Calculated properties

1. an NbOI2-type monolayer of TaOF2, in a form with no polar shift, on the polar form's lattice: r²SCAN+rVV10 (remark: not checked against measurements; it has no polar well) ΔE relative to the polar phase 0.0 meV per 8-atom cell